{"compound": "Mg₃Zn₂In", "system": "(110) film, ~9 Å thick, indexed on the ordered crystal's axes, outermost Mg replaced by Ag", "method": "WC", "remark": "doubtful", "near-Fermi-level density of states (DOS, window half-width ≈ 0.2 eV) [states/eV per atom]": 0.429}